Simulation summary

With DFT (r2SCAN), we obtain for NaCaScF6 in P-3 a mass per unit volume of 3.68 g/cm^3 and an E_coh per atom of 5.35 eV atom⁻¹. Calculations on CsCl-type MgAu with DFT (r2SCAN) yield a mass per unit volume of 10.50 g/cm^3, an E_coh per atom of 3.18 eV atom⁻¹ and a DOS at the Fermi level of 0.27 per eV per atom. With PBE+D3, we obtain for SbBr2F in No. 82 a heat of formation of -1.08 eV atom⁻¹. With r2SCAN+U fit to orders, Monte Carlo, we obtain for Ba2Mn2O5 in No. 139 (transition: Néel) a Néel temperature from energy mapping of 336 K.